First-principles data

Formula & Space group & Theory & Result \\
\hline
TlBa$_{4}$SbO$_{8}$ & Cmmm, #65 & r²SCAN & Tl-site V$_{zz}$ -36.3 ×10²¹ V/m²; EFG asymmetry parameter η at the Tl site 0.02; Sb-site V$_{zz}$ -0.118 ×10²¹ V/m²; EFG asymmetry parameter η at the Sb site 0.47; abs(C$_{Q}$) for Sb 1.55 MHz; highest-frequency Sb NQR line 0.448 MHz \\
Rb4MgF6 & R-3c & r²SCAN & Mg-site V$_{zz}$ 0.032 ×10²¹ V/m²; EFG asymmetry parameter η at the Mg site 0.00; abs(C$_{Q}$) for Mg 0.154 MHz; highest-frequency Mg NQR line 0.046 MHz; F-site V$_{zz}$ 2.69 ×10²¹ V/m²; EFG asymmetry parameter η at the F site 0.25 \\
C$_{9}$H$_{13}$NO$_{4}$ & Cc, #9 & r2SCAN+rVV10 & N-site V$_{zz}$ 2.46 ×10²¹ V/m²; EFG asymmetry parameter η at the N site 0.66; abs(C$_{Q}$) for N 1.22 MHz; highest-frequency N NQR line 1.11 MHz \\
ZnP & Pbca, #61 & r²SCAN & Zn-site V$_{zz}$ -5.63 ×10²¹ V/m²; EFG asymmetry parameter η at the Zn site 0.65; abs(C$_{Q}$) for Zn 16.6 MHz; highest-frequency Zn NQR line 4.66 MHz; P-site V$_{zz}$ 6.26 ×10²¹ V/m²; EFG asymmetry parameter η at the P site 0.28 \\